DFT results

Compound; Space group; Theory; Computed band gap [eV]; expt.
CdAlSbTe; R3m, rhombohedral; HSE06; 1.78; -
Ge2TeSe; R3m, rhombohedral; HSE06+D3; 0.73; -
magnesium orthovanadate; Cmce, orthorhombic; DD-r²SCANH; 6.31; optical gap = 3.85 eV (fundamental absorption boundary, optical absorption)
RuRh2; I4/mmm, tetragonal; r2SCAN; 0.00; -
Cu2CdSnSeS3; Cm, monoclinic; HSE06 with spin-orbit coupling; 0.95; -
MgZnTeSe; P3m1; HSE06; 2.52; -
MgInBr3; Pnma, orthorhombic; HSE06; 2.45; -
Pb3GeO5; P21, monoclinic; HSE06; 3.30; -